Computed values

Cs2Pb2IBr5 (Cm) by r2SCAN → VRH shear modulus G 6.99 GPa, polycrystalline Young's modulus (Hill) 18.45 GPa, alloy formation enthalpy from the Cmcm parent compounds CsPbI₃ and CsPbBr₃ 3.008 meV/atom, Hill-averaged Poisson ratio 0.321, longitudinal acoustic velocity (polycrystalline average) 2.308 km/s, transverse wave speed c_T in a polycrystalline solid 1.187 km/s
Ba1 Cd1 O1 S1 (P6₃mc) by PBEsol → VRH shear modulus G 22.06 GPa, polycrystalline Young's modulus (Hill) 58.59 GPa, elastic stiffness c11 95.96 GPa, elastic stiffness c12 51.39 GPa, elastic stiffness c13 41.64 GPa
C1 Cr1 N1 W1 (P3m1) by MACE-MPA-0 (machine-learned potential) → VRH shear modulus G 109.5 GPa, polycrystalline Young's modulus (Hill) 291.1 GPa, elastic stiffness c11 435.0 GPa, elastic stiffness c12 199.9 GPa, elastic stiffness c13 198.1 GPa, elastic stiffness c33 498.3 GPa
Co3 Cu1 Ni3 (R3m) by EAM (force field) → VRH shear modulus G 72.21 GPa, polycrystalline Young's modulus (Hill) 189.6 GPa, elastic stiffness c11 293.4 GPa, elastic stiffness c12 120.3 GPa, elastic stiffness c13 94.96 GPa, elastic stiffness c33 310.5 GPa
Fe1 Rh1 Ta4 (P4/mcc) by SevenNet-0 (machine-learned potential) → VRH shear modulus G 37.67 GPa, polycrystalline Young's modulus (Hill) 107.2 GPa, elastic stiffness c11 273.0 GPa, elastic stiffness c12 213.6 GPa, elastic stiffness c13 202.5 GPa, elastic stiffness c33 296.7 GPa
Ge1 Mn1 S4 (C2/m) by LDA (remark: doubtful: it relaxed to a cell whose proportions differ from the given one's by over 8%) → VRH shear modulus G 32.33 GPa, polycrystalline Young's modulus (Hill) 81.45 GPa, Hill-averaged Poisson ratio 0.260
Ba3 Ca1 O4 (Pm3̄m) by PBEsol → VRH shear modulus G 42.27 GPa, polycrystalline Young's modulus (Hill) 108.4 GPa, Hill-averaged Poisson ratio 0.282, longitudinal acoustic velocity (polycrystalline average) 5.002 km/s, transverse wave speed c_T in a polycrystalline solid 2.755 km/s, Debye temperature from elastic constants 341.2 K
Ca4 O5 Zn1 (I4) by SevenNet-l3i5+D3(BJ) (machine-learned potential) → VRH shear modulus G 64.03 GPa, polycrystalline Young's modulus (Hill) 161.1 GPa, elastic stiffness c11 206.9 GPa, elastic stiffness c12 83.75 GPa, elastic stiffness c13 59.87 GPa, elastic stiffness c33 183.1 GPa
Fe2 Mn1 Ni1 Pt2 (P4/mmm) by SevenNet-0 (machine-learned potential) (remark: not the ground state) → VRH shear modulus G 66.79 GPa, polycrystalline Young's modulus (Hill) 186.5 GPa, elastic stiffness c11 514.4 GPa, elastic stiffness c12 245.3 GPa, elastic stiffness c13 224.7 GPa, elastic stiffness c33 341.1 GPa
Ir1 Ta3 (Pm3̄n) by PET-OMat-S (machine-learned potential) → VRH shear modulus G 101.9 GPa, polycrystalline Young's modulus (Hill) 266.1 GPa, elastic stiffness c11 448.8 GPa, elastic stiffness c12 118.6 GPa, elastic stiffness c44 72.95 GPa, max. Γ phonon freq. (computed cell) 256.7 cm-1
Co2 Hf1 P2 (P3̄m1) by PET-OMat-S (machine-learned potential) → VRH shear modulus G 75.88 GPa, polycrystalline Young's modulus (Hill) 199.2 GPa, elastic stiffness c11 260.8 GPa, elastic stiffness c12 129.1 GPa, elastic stiffness c13 135.8 GPa, elastic stiffness c33 271.6 GPa
Co1 Cr12 Ru3 (Fm3̄) by SevenNet-0 (machine-learned potential) → VRH shear modulus G 52.94 GPa, polycrystalline Young's modulus (Hill) 148.8 GPa, max. Γ phonon freq. (computed cell) 258.9 cm-1, alloy formation enthalpy from the Pm3̄n parent compounds Cr₃Ru and Cr₃Co -0.996 meV/atom, Hill-averaged Poisson ratio 0.406, longitudinal acoustic velocity (polycrystalline average) 6.317 km/s